Calculated properties

Compound  Symmetry  System  Theory  AMSET hole mobility along the second-best axis at 600 K [cm²/(V s)]  Fröhlich scattering fraction for holes in the impurity-free crystal at 600 K [%]  Hole POP scattering rate at 600 K (undoped crystal) [per ps]  AMSET carrier mobility at a p-type doping level of 10¹⁹ cm⁻³ and T = 600 K [cm²/(V s)]  AMSET electrical conductivity at 600 K for a hole concentration of 10¹⁹ cm⁻³ [S/cm]  AMSET best-axis power factor S²σ at optimal hole doping at 600 K [μW/(cm K²)]
Sn₂Ca₆NH  Fm-3m, No. 225  temperature: 600, carriers: holes, doping: 19  DFT (r2SCAN)  34  95  103.8  30  48  22.1